{"formula": "ordered TiSbTe0.25Se0.75", "sg": "C2", "xc": "SCAN+rVV10", "remark": "doubtful: it includes the strain energy of another functional's geometry", "excess enthalpy over a mechanical mixture of Immm TiSbTe and Immm TiSbSe [meV/atom]": 12.83}